## tetragonal SrHfO3 (space group I4/mcm), H substituting for O (6-fold site), 1 in 18
r2SCAN+rVV10 results
remark: doubtful: the moment doesn't fit the electron count, so bands are partly filled on this k-mesh
net spin moment of the cell: 0.707 μB
largest spin moment on one atom: 0.056 μB

## K2BC3N3 (space group Fdd2), Ge_N center (5-fold site), 1 in 12
optB88-vdW results
net spin moment of the cell: 1 μB
largest spin moment on one atom: 0.346 μB

## chalcopyrite ZnSnSb2, Ta_Zn center, 1 in 8
r²SCAN results
remark: doubtful: the moment doesn't fit the electron count, so bands are partly filled on this k-mesh
net spin moment of the cell: 1.667 μB
largest spin moment on one atom: 0.931 μB

## GaS (space group R-3m), Ti_Ga center, 25% Ti
HLE17 results
remark: doubtful
net spin moment of the cell: 1 μB
largest spin moment on one atom: 1.051 μB

## MgAu2F8 (space group C2/m), S_F center (site 1 of 3), 1 in 24
r2SCAN+D3(BJ) results
net spin moment of the cell: 1 μB
largest spin moment on one atom: 0.608 μB

## Mg2SiO4 (space group I41/amd), Nb_Mg center, 1 in 8
MS-PBEl results
net spin moment of the cell: 3 μB
largest spin moment on one atom: 2.024 μB

## CsBaIrH6 (space group F-43m), Ni_Ir center, 1 in 8
GGA-PBEsol results
net spin moment of the cell: 1 μB
largest spin moment on one atom: 0.268 μB

## SbSeCl (space group R-3m), Sn_Sb center, 1 in 8
r2SCAN+rVV10 results
remark: doubtful: the moment doesn't fit the electron count, so bands are partly filled on this k-mesh
net spin moment of the cell: 0.778 μB
largest spin moment on one atom: 0.181 μB